compound & case & theory & shortest hydrogen bond (O-H···N, from the surface's H to the acceptor) [Å] & largest change in V-N bond length on adsorption [Å] & largest change in C-N bond length on adsorption [Å] \\
\hline
V(NEtMe)4 adsorbed on α-cristobalite SiO2(101) with 4.9 single silanols per nm² & intact molecule, surface coverage 0.61 nm^-2 & r2SCAN+rVV10 & 1.61 & 0.060 & 0.020 \\